| formula | symmetry | theory | result |
|---|---|---|---|
| K5AuO2Se | P4/mmm | PBEsol | Voigt–Reuss–Hill shear modulus 12.38 GPa; Young's modulus (Voigt–Reuss–Hill average) 32.14 GPa; elastic constant C11 49.07 GPa; elastic constant C12 7.83 GPa; elastic constant C13 14.72 GPa |
| NiAlP | F-43m | PET-OMat-S (machine-learned potential) | Voigt–Reuss–Hill shear modulus 36.55 GPa; Young's modulus (Voigt–Reuss–Hill average) 100.5 GPa; elastic constant C11 163.2 GPa; elastic constant C12 118.4 GPa; elastic constant C44 50.71 GPa; ν_H 0.374 |
| Sr2ScNbO6 | C2/m | MACE-MPA-0 (machine-learned potential) | Voigt–Reuss–Hill shear modulus 75.38 GPa; Young's modulus (Voigt–Reuss–Hill average) 192.3 GPa; ν_H 0.275; polycrystalline longitudinal sound velocity 6.971 km s⁻¹; shear sound speed (polycrystalline) 3.881 km s⁻¹; Debye temperature derived from elastic moduli 539.4 K |
| Sr4CaCdO6 | C2/m | SevenNet-0 (machine-learned potential) | Voigt–Reuss–Hill shear modulus 44.85 GPa; Young's modulus (Voigt–Reuss–Hill average) 115.3 GPa; highest Γ-point phonon frequency of the simulation cell 417.0 cm^-1; excess enthalpy over a mechanical mixture of P-3m1 Sr2CdO3 and P-3m1 Sr2CaO3 -3.601 meV atom⁻¹; ν_H 0.285; polycrystalline longitudinal sound velocity 5.419 km s⁻¹ |
| Ti2WNi | Fm-3m | EAM (force field) | Voigt–Reuss–Hill shear modulus 47.14 GPa; Young's modulus (Voigt–Reuss–Hill average) 128.5 GPa; elastic constant C11 181.5 GPa; elastic constant C12 143.9 GPa; elastic constant C44 85.76 GPa; ν_H 0.363 |
| ScCu3Al2O6 | P-3m1 | PBEsol | Voigt–Reuss–Hill shear modulus 64.22 GPa; Young's modulus (Voigt–Reuss–Hill average) 170.7 GPa; elastic constant C11 247.2 GPa; elastic constant C12 78.62 GPa; elastic constant C13 105.8 GPa |
| In3Ga3Sb2As2P2 | Cm | PET-MAD-S 1.6 (machine-learned potential) | Voigt–Reuss–Hill shear modulus 31.04 GPa; Young's modulus (Voigt–Reuss–Hill average) 78.75 GPa; highest Γ-point phonon frequency of the simulation cell 325.6 cm^-1; excess enthalpy over a mechanical mixture of Cm In3Ga3Sb2P4 and Cm In3Ga3Sb2As4 -2.927 meV atom⁻¹; ν_H 0.268; hardness (Vickers, empirical estimate) 4.688 GPa |
| K2MgGeSe4 | I-42m | PBEsol | Voigt–Reuss–Hill shear modulus 13.56 GPa; Young's modulus (Voigt–Reuss–Hill average) 34.25 GPa; elastic constant C11 42.46 GPa; elastic constant C12 12.26 GPa; elastic constant C13 9.89 GPa |
| Cs3FBr2 | P-3m1 | SevenNet-0 (machine-learned potential) | Voigt–Reuss–Hill shear modulus 4.90 GPa; Young's modulus (Voigt–Reuss–Hill average) 13.39 GPa; elastic constant C11 22.85 GPa; elastic constant C12 16.79 GPa; elastic constant C13 12.23 GPa; elastic constant C33 22.73 GPa |
| InAlMo2O8 | P-3m1 | PBEsol | Voigt–Reuss–Hill shear modulus 25.52 GPa; Young's modulus (Voigt–Reuss–Hill average) 64.32 GPa; elastic constant C11 129.4 GPa; elastic constant C12 59.98 GPa; elastic constant C13 20.44 GPa |
| InGa2NAs2 | Imm2 | HSE06 | Voigt–Reuss–Hill shear modulus 47.19 GPa; Young's modulus (Voigt–Reuss–Hill average) 120.1 GPa; ν_H 0.273; hardness (Vickers, empirical estimate) 7.125 GPa; polycrystalline longitudinal sound velocity 5.114 km s⁻¹; shear sound speed (polycrystalline) 2.858 km s⁻¹ |
| Ti2NiB2 | Cmmm | SevenNet-0 (machine-learned potential) | Voigt–Reuss–Hill shear modulus 93.27 GPa; Young's modulus (Voigt–Reuss–Hill average) 247.9 GPa; ν_H 0.329; polycrystalline longitudinal sound velocity 8.127 km s⁻¹; shear sound speed (polycrystalline) 4.105 km s⁻¹; Debye temperature derived from elastic moduli 624.5 K |
| CdY2PbO6 | R3 | SevenNet-l3i5 (machine-learned potential) | Voigt–Reuss–Hill shear modulus 43.84 GPa; Young's modulus (Voigt–Reuss–Hill average) 117.3 GPa; elastic constant C11 204.3 GPa; elastic constant C12 115.0 GPa; elastic constant C13 83.16 GPa; elastic constant C33 143.5 GPa |
| BaCuSb | P-6m2 | PBEsol | Voigt–Reuss–Hill shear modulus 30.95 GPa; Young's modulus (Voigt–Reuss–Hill average) 77.10 GPa; elastic constant C11 105.6 GPa; elastic constant C12 39.28 GPa; elastic constant C13 23.82 GPa; elastic constant C33 78.43 GPa |
| MgSnPBi | I2_12_12_1 | r2SCAN | Voigt–Reuss–Hill shear modulus 20.45 GPa; Young's modulus (Voigt–Reuss–Hill average) 53.27 GPa; ν_H 0.302; polycrystalline longitudinal sound velocity 3.709 km s⁻¹; shear sound speed (polycrystalline) 1.975 km s⁻¹ |
| Sc2N | P-3m1 | SevenNet-l3i5 (machine-learned potential) | Voigt–Reuss–Hill shear modulus 50.48 GPa; Young's modulus (Voigt–Reuss–Hill average) 131.3 GPa; elastic constant C11 211.7 GPa; elastic constant C12 99.61 GPa; elastic constant C13 48.35 GPa; elastic constant C33 183.9 GPa |
| L21 ZrCu2In | - | PET-OMAD-S (machine-learned potential) | Voigt–Reuss–Hill shear modulus 46.66 GPa; Young's modulus (Voigt–Reuss–Hill average) 123.9 GPa; elastic constant C11 157.1 GPa; elastic constant C12 101.0 GPa; elastic constant C44 65.62 GPa; ν_H 0.328 |
| GaIn3As2PSb | Pm | PET-OMat-S (machine-learned potential) | Voigt–Reuss–Hill shear modulus 24.50 GPa; Young's modulus (Voigt–Reuss–Hill average) 62.61 GPa; highest Γ-point phonon frequency of the simulation cell 280.2 cm^-1; ν_H 0.278; hardness (Vickers, empirical estimate) 3.699 GPa; polycrystalline longitudinal sound velocity 3.945 km s⁻¹ |
| Cd5SnS4Se2 | P-3m1 | SOGGA | Voigt–Reuss–Hill shear modulus 33.13 GPa; Young's modulus (Voigt–Reuss–Hill average) 87.11 GPa; elastic constant C11 121.3 GPa; elastic constant C12 55.34 GPa; elastic constant C13 59.76 GPa; elastic constant C33 112.3 GPa |
| InGa4P4Sb | R3m | PET-MAD-S 1.6 (machine-learned potential) | Voigt–Reuss–Hill shear modulus 38.44 GPa; Young's modulus (Voigt–Reuss–Hill average) 97.10 GPa; elastic constant C11 125.1 GPa; elastic constant C12 41.56 GPa; elastic constant C13 34.58 GPa; elastic constant C33 143.7 GPa |
| LuSc3GaN5 | R3m | PET-OMat-S (machine-learned potential) | Voigt–Reuss–Hill shear modulus 102.3 GPa; Young's modulus (Voigt–Reuss–Hill average) 259.7 GPa; elastic constant C11 368.0 GPa; elastic constant C12 118.4 GPa; elastic constant C13 83.58 GPa; elastic constant C33 383.3 GPa |
| ZrTiAs2 | P-6m2 | PET-OMat-S (machine-learned potential) | Voigt–Reuss–Hill shear modulus 65.47 GPa; Young's modulus (Voigt–Reuss–Hill average) 165.7 GPa; elastic constant C11 172.7 GPa; elastic constant C12 76.14 GPa; elastic constant C13 93.24 GPa; elastic constant C33 194.2 GPa |
| YAuSe2 | R-3m | MACE-MPA-0 (machine-learned potential) | Voigt–Reuss–Hill shear modulus 10.45 GPa; Young's modulus (Voigt–Reuss–Hill average) 29.28 GPa; elastic constant C11 57.15 GPa; elastic constant C12 26.88 GPa; elastic constant C13 47.77 GPa; elastic constant C33 155.6 GPa |
| Mg2AuCu3 | R-3m | SevenNet-0 (machine-learned potential) | Voigt–Reuss–Hill shear modulus 31.14 GPa; Young's modulus (Voigt–Reuss–Hill average) 84.66 GPa; elastic constant C11 141.7 GPa; elastic constant C12 73.96 GPa; elastic constant C13 78.01 GPa; elastic constant C33 161.5 GPa |
| Bi2STeSe | P2/m | rVV10 | Voigt–Reuss–Hill shear modulus 19.95 GPa; Young's modulus (Voigt–Reuss–Hill average) 50.44 GPa; ν_H 0.264 |
| RbLiTeI6 | P312 | PET-MAD-S 1.6 (machine-learned potential) | Voigt–Reuss–Hill shear modulus 6.70 GPa; Young's modulus (Voigt–Reuss–Hill average) 16.59 GPa; elastic constant C11 19.24 GPa; elastic constant C12 6.24 GPa; elastic constant C13 6.06 GPa; elastic constant C33 19.92 GPa |
| TlSiP | R3m | PBEsol | Voigt–Reuss–Hill shear modulus 34.36 GPa; Young's modulus (Voigt–Reuss–Hill average) 87.34 GPa; elastic constant C11 108.4 GPa; elastic constant C12 41.41 GPa; elastic constant C13 33.33 GPa; elastic constant C33 140.6 GPa |
| ScZr4Al | Cmmm | PET-MAD-S 1.6 (machine-learned potential) | Voigt–Reuss–Hill shear modulus 27.91 GPa; Young's modulus (Voigt–Reuss–Hill average) 74.35 GPa; ν_H 0.332; polycrystalline longitudinal sound velocity 4.500 km s⁻¹; shear sound speed (polycrystalline) 2.257 km s⁻¹; Debye temperature derived from elastic moduli 268.7 K |
| Cs3LaY2S6 | Cm | PBEsol | Voigt–Reuss–Hill shear modulus 22.32 GPa; Young's modulus (Voigt–Reuss–Hill average) 56.97 GPa; ν_H 0.276; polycrystalline longitudinal sound velocity 4.095 km s⁻¹; shear sound speed (polycrystalline) 2.277 km s⁻¹ |
| Y2CoRh2Ge | C2/m | PET-OMat-S (machine-learned potential) | Voigt–Reuss–Hill shear modulus 46.12 GPa; Young's modulus (Voigt–Reuss–Hill average) 123.7 GPa; highest Γ-point phonon frequency of the simulation cell 274.1 cm^-1; excess enthalpy over a mechanical mixture of R-3m Y2Rh3Ge and R-3m Y2Co3Ge -3.989 meV atom⁻¹; ν_H 0.341; polycrystalline longitudinal sound velocity 4.810 km s⁻¹ |
| Y3InN | Pm-3m | PET-OMAD-S (machine-learned potential) | Voigt–Reuss–Hill shear modulus 64.42 GPa; Young's modulus (Voigt–Reuss–Hill average) 155.2 GPa; elastic constant C11 170.3 GPa; elastic constant C12 45.98 GPa; elastic constant C44 65.97 GPa; highest Γ-point phonon frequency of the simulation cell 399.5 cm^-1 |
| In3GaAlAs5 | Cm | PET-OMat-S+D3(BJ) (machine-learned potential) | Voigt–Reuss–Hill shear modulus 28.88 GPa; Young's modulus (Voigt–Reuss–Hill average) 74.44 GPa; ν_H 0.289; hardness (Vickers, empirical estimate) 4.361 GPa; polycrystalline longitudinal sound velocity 4.331 km s⁻¹; shear sound speed (polycrystalline) 2.360 km s⁻¹ |